Computed values

At the r2SCAN+rVV10 level, a (001) slab of Hf7TiO16 in P1 shows a surface energy of 1.83 J/m2.

According to r2SCAN+rVV10, a (01-18) slab of HoBiTe3 in R3m has a surface energy of 0.49 J/m2.